DFT results

compound & space group & case & theory & remark & result \\
\hline
β-SiC & - & - & PET-OMat-S (machine-learned potential) & doubtful: it includes the strain energy of another functional's geometry & energy relative to the P$\bar{6}$m2 phase -497.7 meV atom⁻¹ \\
Fe6Co6PtNi & P4mm & +0.5% biaxial strain in the (100) plane & DFT-PBE & - & unit-cell edge length c 20.40 Å; mass per unit volume 9.446 g cm⁻³; avg. NN distance r$_{NN}$ 2.458 Å; minimum distance from Ni to its nearest neighbors 2.472 Å; distance from Ni to its farthest first-shell neighbor 2.479 Å; strain along the (100) plane normal -0.674 % \\
rhombohedral ordered Si$_{0.5}$Ge$_{0.5}$ & R$\bar{3}$m & -0.5% (0001) biaxial strain & DFT-PBEsol & - & strain energy 0.677 meV atom⁻¹; direction-averaged in-plane stress σ$_{ip}$ (positive for tension) -0.988 GPa \\
ZrTi3N4 & R-3m & -1.6% biaxial strain in the (0001) plane & GFN1-xTB (tight binding) & - & strain energy 6.593 meV atom⁻¹; direction-averaged in-plane stress σ$_{ip}$ (positive for tension) -8.115 GPa \\